Calculations on C on Ge's site in Ge4SeS3 [P-1] (an ordered alloy, on the 2i site with 2 S + 1 Se neighbours at a mean 2.47 Å) with HSE06 hybrid DFT yield a distance from the C atom to its nearest neighbour, S (charge +2) of 1.69 Å, a displacement of the C atom from the lattice site (charge +2) of 1.13 Å, a distance from the C atom to its nearest neighbour, S (charge +1) of 1.74 Å, a displacement of the C atom from the lattice site (charge +1) of 1.07 Å, a distance from the C atom to its nearest neighbour, S (charge 0) of 1.74 Å and a displacement of the C atom from the lattice site (charge 0) of 1.12 Å. With HSE06 hybrid DFT, we obtain for C_S in Zn4SeS3 [P-43m] (alloy with an ordered atomic arrangement) a distance from the C atom to its nearest neighbour, S (charge +3) of 1.77 Å, a displacement of the C atom from the lattice site (charge +3) of 2.33 Å, a distance from the C atom to its nearest neighbour, S (charge +2) of 1.71 Å, a displacement of the C atom from the lattice site (charge +2) of 1.22 Å, a distance from the C atom to its nearest neighbour, S (charge +1) of 1.79 Å and a displacement of the C atom from the lattice site (charge +1) of 1.19 Å. With r2SCAN meta-GGA, we obtain for C on S's site in zinc-blende ZnS [F-43m] (remark: this charge state isn't settled) a distance from the C atom to its nearest neighbour, S (charge +4) of 1.69 Å, a displacement of the C atom from the lattice site (charge +4) of 2.43 Å, a distance from the C atom to its nearest neighbour, S (charge +3) of 1.77 Å, a displacement of the C atom from the lattice site (charge +3) of 2.29 Å, a distance from the C atom to its nearest neighbour, S (charge +2) of 1.72 Å and a displacement of the C atom from the lattice site (charge +2) of 1.13 Å.